{"compound": "amorphous SiO2 film surface with an areal OH density of 4.1/nm²", "system": "reaction O-H* + Ru(dmbd)(CO)3 → O-Ru(CO)3(dmbd·H)* (Ru(dmbd)(CO)3 = tricarbonyl(2,3-dimethylbutadiene)ruthenium) at a full inhibitor layer of (dimethylamino)trimethylsilane (bound by SiMe3(NMe2) + H* → SiC3H9* + C2H7N; 2.8 per nm²), 1.45 nm² cell", "method": "ωB97M-V//r2SCAN+rVV10", "remark": "not checked against measurements; a higher saddle may lie on the way; one patch of a glass that a learned potential made; the slab has a lower form", "transition-state energy relative to the separated reactants [eV]": 2.95, "ETS − EIS, with the adsorbed state as initial state (IS) [eV]": 3.59}
{"compound": "amorphous Al2O3 film surface with an areal OH density of 7.2/nm²", "system": "reaction O-H* + MoOCl4 → O-MoOCl3* + HCl at a full inhibitor layer of acetic acid (bound by AcOH + OH* → C2H3O2* + H2O; 5.4 per nm²), 1.11 nm² cell", "method": "HSE06-D3(BJ)//r2SCAN+rVV10", "remark": "not checked against measurements; one patch of a glass that a learned potential made; the reference layer relaxed to a lower form; the slab has a lower form", "transition-state energy relative to the separated reactants [eV]": 2.08, "ETS − EIS, with the adsorbed state as initial state (IS) [eV]": 3.08, "ΔETS, inhibited minus uninhibited surface, each at its best site [eV]": 3.46, "reaction energy before product desorption, relative to the separated reactants [eV]": 0.55, "E(separated products) − E(separated reactants) [eV]": 0.93}
{"compound": "amorphous Si3N4 with 4.3 NH2 and 4.3 NH per nm²", "system": "reaction [C2F3O2]* + MoO2Cl2 → Cl* + [C2F3O2]MoO2Cl at a full inhibitor layer of CF3COOH (bound by CF3COOH + NH2* → C2O2F3* + NH3; 3.4 per nm²), less one molecule per cell,, 1.16 nm² cell", "method": "ωB97M-V//r2SCAN+rVV10", "remark": "not checked against measurements; its edge-sharing tetrahedra may be unusually reactive; one patch of a glass that a learned potential made; the slab has a lower form", "transition-state energy relative to the separated reactants [eV]": 0.94, "ETS − EIS, with the adsorbed state as initial state (IS) [eV]": 1.91, "reaction energy before product desorption, relative to the separated reactants [eV]": -0.03, "E(separated products) − E(separated reactants) [eV]": 0.66}
{"compound": "bare W(110)", "system": "reaction HfCp(OMe)3 → Hf(C5H5)(OMe)2* + OMe* (HfCp(OMe)3 = (cyclopentadienyl)trimethoxohafnium) at a full inhibitor layer of bis(dimethylamino)dimethylsilane (bound by SiMe2(NMe2)2 → SiC4H12N* + C2H6N*; 1.3 per nm²), 1.48 nm² cell", "method": "optB88-vdW//r2SCAN+rVV10", "remark": "not checked against measurements; a spectator ligand has slipped on or left its metal; an unconfirmed saddle; the inhibitors move aside, over an unknown barrier", "transition-state energy relative to the separated reactants [eV]": 1.51, "ETS − EIS, with the adsorbed state as initial state (IS) [eV]": 2.30, "ΔETS, inhibited minus uninhibited surface, each at its best site [eV]": 4.33}
{"compound": "bare Ru(0001) slab", "system": "reaction Hf(NEtMe)4 → Hf(NEtMe)3* + NEtMe* (Hf(NEtMe)4 = tetrakis(ethylmethylamido)hafnium) at a full inhibitor layer of ethanol (bound by EtOH → C2H5O* + ½ H2; 5.7 per nm²), 1.57 nm² cell", "method": "rev-vdW-DF2//r2SCAN+rVV10", "remark": "not checked against measurements; an unconfirmed saddle; the inhibitors move aside, over an unknown barrier", "transition-state energy relative to the separated reactants [eV]": 2.00, "ETS − EIS, with the adsorbed state as initial state (IS) [eV]": 2.60, "ΔETS, inhibited minus uninhibited surface, each at its best site [eV]": 4.31}
{"compound": "amorphous HfO2 film surface with an areal OH density of 6.7/nm²", "system": "reaction O-H* + Hf(NMe2)4 → O-Hf(NMe2)3* + HNMe2 (Hf(NMe2)4 = tetrakis(dimethylamido)hafnium) at a full inhibitor layer of hexamethyldisilazane (bound by SiMe3(NHSiMe3) + H* → SiC3H9* + SiC3H11N; 2.5 per nm²), 1.19 nm² cell", "method": "HSE06-D3(BJ)//r2SCAN+rVV10", "remark": "not checked against measurements; one patch of a glass that a learned potential made; the top may be a constrained point on the way into the layer", "transition-state energy relative to the separated reactants [eV]": 0.68, "ETS − EIS, with the adsorbed state as initial state (IS) [eV]": 1.60, "ΔETS, inhibited minus uninhibited surface, each at its best site [eV]": 2.73}